DFT results

We ran r²SCAN+rVV10 on AlMeCl2 adsorbed on fluorinated monoclinic HfO2(-111), with 18.3 F per nm² (coverage 0.76 per nm², intact) (remark: the surface is metastable, as it has a lower form; a bond of the surface opens) and found that its shortest Cl-Hf bond length between adsorbate and surface is 2.56 Å, its shortest Al-F bond length between adsorbate and surface is 1.78 Å, its largest change in aluminum-chlorine bond length on adsorption is 0.220 Å, its largest change in aluminum-carbon bond length on adsorption is -0.004 Å and its largest change in carbon-hydrogen bond length on adsorption is 0.003 Å.